Formula, System, Method, Electron effective mass m* [m_e]
TlF-I, "two-dimensional (2D) nanosheet, 4 monolayers", PBE, 0.33